DFT results

Ta3W2SiB2 [I4cm] by r²SCAN -> volume 13 Å³ per atom